Simulation summary

| crystal | space group | functional | vF (rms) [10⁵ m/s] | plasma frequency for light polarized along a [eV] | plasma frequency ωp along b [eV] | c-axis plasma energy ħω_p [eV] |
|---|---|---|---|---|---|---|
| RuYSi | P4/nmm, no. 129 | r2SCAN | 3.86 | 3.46 | 3.46 | 3.45 |
| OsRu2W | Cmcm, no. 63 | r2SCAN | 4.40 | 4.86 | 4.91 | 7.01 |